compound & system & method & remark & mean Born effective charge of Al along a [e] & mean Born effective charge of Al along b [e] & mean Born effective charge of Al along c [e] & mean Born effective charge of Ti along a [e] & mean Born effective charge of Ti along b [e] & mean Born effective charge of Ti along c [e] \\
\hline
rutile-structured TiO$_2$ with Al-for-Ti and F-for-O substitutions (1 and 1, respectively, per 8-f.u. supercell) & (110) film at a biaxial strain of +2%, lowest-energy atomic arrangement found, space group P1, ideal rutile basis with a ≤ b & PBEsol on r2SCAN+rVV10 geometries & not checked against measurements & 3.56 & 3.60 & 3.90 & 5.64 & 5.65 & 6.63 \\
rutile TiO2 with 1 Al for Ti and 1 F for O in 8 formula units & lowest arrangement found, (110) film clamped to the lattice of SnO2, space group P1, the ideal rutile cell's axes a ≤ b & PBEsol on r2SCAN+rVV10 geometries & not checked against measurements & 3.65 & 3.70 & 3.96 & 5.47 & 5.32 & 5.40 \\
rutile TiO$_2$ supercell (16 formula units) containing 1 oxygen vacancy and 2 Al substituting for Ti & (110) film held at 50% of the full epitaxial strain for a MoO$_2$ substrate, most favorable configuration found, Cm (No. 8), ideal rutile coordinate system with a ≤ b & PBEsol on r2SCAN+rVV10 geometries & not checked against measurements; the rutile cell can't hold a distortion that may lower it; for one orientation of the dopants & 3.88 & 3.88 & 3.50 & 5.30 & 5.30 & 7.09 \\
rutile TiO2 with 2 Al for Ti and 1 O vacancy in 8 formula units & lowest arrangement found, stress-free, space group Cm, the ideal rutile cell's axes a ≤ b & PBEsol on r2SCAN+rVV10 geometries & not checked against measurements; a lower form of the rutile cell exists & 3.45 & 3.45 & 3.51 & 5.19 & 5.19 & 6.38 \\
rutile TiO2 with 2 Al for Ti and 1 O vacancy in 8 formula units & lowest arrangement found, (110) film strained 50% of the way to the lattice of RuO2, space group Cm, the ideal rutile cell's axes a ≤ b & PBEsol on r2SCAN+rVV10 geometries & not checked against measurements & 3.48 & 3.48 & 3.51 & 5.25 & 5.25 & 6.30 \\